Calculated properties

a free-standing (101) film of 5 cation layers cut from tetragonal (P42/nmc) Hf0.5Zr0.5O2, indexed on a 3.6 × 3.6 × 5.2 Å cell, Hf and Zr in alternate planes, with 3 HCl taken up on each face per 45 Å² cell by r2SCAN+rVV10 (remark: not checked against measurements; it may have no barrier to the lower form; sensitive to the arrangement of H; only metastable) -> mean bond length of Cl bound to 1 cation (at the face with the higher vacuum level) 2.52 Å, mean Bader charge of Cl bound to 1 cation (at the face with the higher vacuum level) -0.67 e, mean d(M–Cl_2c) on the higher-E_vac face 2.61 angstrom, Bader charge averaged over Cl atoms bound to 2 cations on the face of higher vacuum level -0.67 e, mean d(M–O_2c) on the higher-E_vac face 2.04 angstrom, Bader charge averaged over O atoms bound to 2 cations on the face of higher vacuum level -1.32 e
surface step CH3CHCO* + O* → CH2CHCO* + OH* on the (0001) face of cobalt by harmonic transition-state theory on rev-vdW-DF2 (remark: this method missed its lab check on barriers) -> lg(kf/s⁻¹) at 200 °C, site-normalised, unit coverages 0.4, lg(kf/s⁻¹) at 300 °C, site-normalised, unit coverages 2.5, lg(kf/s⁻¹) at 400 °C, site-normalised, unit coverages 4.1, log10(k_rev/s⁻¹) at 300 °C, per site at unit coverages 2.6
regular O site near the interface between amorphous InGaZnO4 and amorphous Al2O3 on top of it, 3.2 Å into the amorphous Al2O3 from interface 1, total charge +1, reaction: O-H → H on another O, sought towards the channel's middle by HISS (remark: one path at one site in one model; the products have a lower arrangement; not checked against measurements) -> barrier height for the reverse reaction 0.74 eV, reaction energy ΔEr (EFS − EIS) 0.06 eV
4H-SiC, carbon monovacancy (V_C), 4H, hexagonal carbon site, +2 charge state, defect density 1e20 cm⁻³, electron-phonon scattering neglected, isotropic average by PBEsol (partly with r2SCAN force constants) + T-matrix and Boltzmann transport (remark: the same calculation in r2SCAN missed its lab check on dopants that give free carriers; the defect's scattering is probably a little low; from a small supercell, whose images affect the defect strongly; a lower structure may have been missed; this charge state may not be the stable one) -> suppression of the phonon thermal conductivity at 300 K 60 %, added lattice thermal resistivity Δ(1/κL) at 300 K 3.5 m K/kW
Al2O3, O knock-on, corundum structure, PKA coordinated by 4 Al, 190-atom supercell, T = 0 K, recoil direction about 3° from [10-10] and 39° from the direction to a bonded neighbor, impact parameter 0.2 Å with the O atom 2.9 Å ahead, single trajectory at a PKA energy of 56.3 eV by r2SCAN molecular dynamics -> distance of the primary knock-on atom (PKA) from its initial position at 28.26 fs 3.95 angstrom, distance of the primary knock-on atom (PKA) from its initial position at 42.84 fs 4.33 angstrom, distance of the primary knock-on atom (PKA) from its initial position at 61.87 fs 4.34 angstrom, distance of the primary knock-on atom (PKA) from its initial position at 93.29 fs 4.34 angstrom, distance of the primary knock-on atom (PKA) from its initial position at 139.65 fs 4.57 angstrom, distance of the primary knock-on atom (PKA) from its initial position at 209.91 fs 4.41 angstrom
bimolecular gas-phase abstraction step NH2 + SiH2Cl2 → NH3 + SiHCl2 by ωB97M-V//ωB97X-D3(BJ) -> ΔH of reaction at 298 K -61.2 kJ mol⁻¹, reaction free energy ΔG at 100 °C and 1 bar -64.0 kJ mol⁻¹, reaction free energy ΔG at 200 °C and 1 bar -64.6 kJ mol⁻¹, reaction free energy ΔG at 300 °C and 1 bar -65.1 kJ mol⁻¹, reaction free energy ΔG at 400 °C and 1 bar -65.6 kJ mol⁻¹
solid Ni(C6H14NO)2 (C6H14NO has SMILES CN(C)C(C)(C)C[O-]), 4-formula-unit primitive cell of the Pbca molecular solid by rev-vdW-DF2 (remark: this method missed its lab check on differences between like compounds) -> zero-point energy contribution to the sublimation enthalpy -3.3 kJ mol⁻¹
α-quartz SiO2, Al dopant on a Si site by DD-RSH-CAM -> nearest-neighbour Al–O distance, charge state +3 1.63 angstrom, aluminum displacement from the lattice site in the +3 charge state 0.34 angstrom, nearest-neighbour Al–O distance, charge state +1 1.64 angstrom, aluminum displacement from the lattice site in the +1 charge state 0.12 angstrom, nearest-neighbour Al–O distance, charge state 0 1.67 angstrom, aluminum displacement from the lattice site in the 0 charge state 0.24 angstrom
gaseous GeHI2⁺, singlet, cation of: diiodogermyl radical by ωB97X-D3(BJ) -> zero-point energy 0.252 eV
SrCdGe (Pnma, #62), relaxed using the r2SCAN functional, b the shortest axis and c the longest by PBEsol + Boltzmann transport with a constant relaxation time (remark: the same calculation in r2SCAN missed its lab check on Hall coefficients for a constant mean free path; the mean Hall coefficient's sign depends on the scattering that is assumed) -> ordinary RH at 295 K (H ∥ a, low-field limit, negative if electron-like) -5.11 ×10⁻¹⁰ m³/C, low-field Hall coefficient R0 for H ∥ b at T = 295 K -2.80 ×10⁻¹⁰ m³/C, ordinary part of the weak-field Hall coefficient at 295 K for H//c (RH < 0 if electron-like) 7.87 ×10⁻¹⁰ m³/C, directionally averaged low-field Hall coefficient R0 at T = 295 K -0.016 ×10⁻¹⁰ m³/C
Gd/Ta co-doped tetragonal ZrO2 (P42/nmc) with 3.12% Gd and 3.12% Ta on the cation sites, fully relaxed, single Zr30GdTaO64 SQS by HSE06 (remark: the same calculation in r2SCAN+rVV10 missed its lab check; functionals disagree widely) -> mean static relative permittivity at constant strain 67.0, lowest principal static κ at fixed strain 19.4, intermediate principal static dielectric constant (strain-clamped) 74.8, maximum principal value of the clamped static dielectric tensor (constant strain) 106.6
gaseous InCl2I, name: dichloroiodoindium by PBE0-D3(BJ)//ωB97X-D3(BJ) (remark: not checked against measurements) -> vertical IP 10.15 eV, adiabatic IP 9.68 eV, EA_ad 2.44 eV
Hf(MeCp)2Me(OMe) adsorbed on W(110), with half a layer of O in threefold hollows (2×1), non-dissociative adsorption, θ = 0.59 nm⁻² by rev-vdW-DF2 (remark: not checked against measurements; at best metastable, as a reacted form is lower in r2SCAN+rVV10) -> E_ads (negative for stable adsorption) -1.37 eV
gas-phase reaction Al(CH3)2F → Al(CH3)F + CH3 by CCSD(T)//PBE0-D3(BJ) (remark: not checked against measurements) -> molar reaction enthalpy at 298 K 347.1 kJ mol⁻¹
beta-Si3N4 (P63/m, #176), O dopant on a N site, N 2c site on the threefold axis, +1 charge state, free-carrier scattering neglected, defect concentration 1 × 10²⁰ cm⁻³, directionally averaged by HSE06 (partly with r2SCAN force constants) + T-matrix and Boltzmann transport (remark: the same calculation in r2SCAN missed its lab check on dopants that give free carriers; the defect's scattering is probably a little low; this method makes the pure crystal's conductivity far too high; a defect's relative effect may be much too large) -> suppression of the phonon thermal conductivity at 300 K 8.8 %
tellurium-doped InP (F-43m) with a dopant concentration of 3.1×10²⁰ atoms/cm³ (1.56% of the phosphorus replaced), neutral dopants in a periodic supercell, lattice constants fixed at the undoped r2SCAN+rVV10 values, without SOC by r2SCAN (remark: not checked against measurements) -> calculated undoped band-gap energy Eg0 1.076 eV
reaction Rh(Cp)* → Rh* + (Cp)* on Rh(111) by rev-vdW-DF2 (remark: this method puts whole depositions too far uphill) -> ΔE_rxn (species adsorbed separately) 0.07 eV
t-Hf0.5Zr0.5O2:Sr (P42/nmc) with 3.12% Sr on the cation sublattice and 1.56% charge-compensating V_O on the O sublattice, in-plane lattice fixed to the polar phase's (001) plane at +1% biaxial strain, most stable orientation of this phase, one Zr16Hf15SrO63 special quasirandom structure by LDA (remark: not checked against measurements; the tetragonal cell is distorted, and is tetragonal only on average) -> mean optical dielectric constant 5.21
CrB-type HfAl by HSE06 (remark: not checked against measurements) -> resistivity–mean free path product for transport along a, constant-λ approximation 7.13 ×10⁻¹⁶ Ω m², ρ₀λ product along b (constant mean free path approximation) 22.4 ×10⁻¹⁶ Ω m², ρ₀λ product along c (constant mean free path approximation) 20.2 ×10⁻¹⁶ Ω m², orientation-averaged ρ₀λ figure of merit in the constant-mean-free-path approximation 12.8 ×10⁻¹⁶ Ω m²
w-GaN:Yb with Yb at 25% of cation sites, zero stress, one Ga36Yb12N48 SQS supercell, coherent switching path through the planar layered-hexagonal structure by r2SCAN+rVV10 (remark: this method missed its lab check; real films switch at far lower fields) -> ideal coercive field from the steepest point of the switching energy profile, forward 27.5 MV/cm, intrinsic switching field from the maximum slope of the energy path, backward 26.1 MV/cm
monoclinic ZrO2, As dopant on a Zr site, defects of charge -1 at 1 x 10^20 /cm^3, no scattering by free electrons or holes, axis convention c > b > a by PBEsol (partly with r2SCAN force constants) + T-matrix and Boltzmann transport (remark: the same calculation in r2SCAN missed its lab check on dopants that give free carriers; the defect's scattering is probably a little low; the host's anharmonic force constants fit less well than usual) -> lattice thermal conductivity along the a axis at 300 K 9.54 W/(m K), lattice thermal conductivity along the b axis at 300 K 11.4 W/(m K), lattice thermal conductivity perpendicular to the ab plane at 300 K 8.53 W/(m K)
R3m-phase InGaZnO4 doped on the O site at H/(H + O) = 6.25 at.% (3.1×10²¹ H atoms/cm³), crystal with Ga and Zn in separate layers, periodic array of neutral dopants, site beside 1 Ga and 3 Zn, at the undoped r2SCAN lattice, no spin-orbit coupling by TASK on r2SCAN geometries (remark: not checked against measurements) -> Fermi velocity relative to that of the undoped band, corrected for supercell zone folding 0.79, spectral weight retained by the unfolded band at EF 73 %, proportion of the band's wavefunction weight on H sites at E = EF 1.1 %, site-projected band weight at the Fermi surface (replaced atom, before doping) 2.4 %
rock salt AlN with Mg on 16.7% of the cation sites and Ta on 8.33% of the cation sites, stress-free, one quasi-random Al36Mg8Ta4N48 cell by r2SCAN+rVV10 -> Al effective coordination number 5.8, mean interatomic distance from Al to its bonded neighbors 2.036 angstrom, Ta effective coordination number 5.8, mean interatomic distance from Ta to its bonded neighbors 2.063 angstrom, Mg effective coordination number 5.9, mean interatomic distance from Mg to its bonded neighbors 2.131 angstrom
amorphous oxide with a metal composition of In:Ga:Zn = 2:1:1, In atom (bonded to 6 O; 2.74 Å from the defect) at interstitial H (charge +1; as a hydroxyl; nearest metals In at 2.5 Å, Ga at 2.7 Å, In at 2.7 Å, In at 2.8 Å and In at 3.1 Å) by LAK on r2SCAN geometries (remark: such values missed their lab check, which had only other elements; a learned potential made the glass) -> C_Q(¹¹⁵In) -228 MHz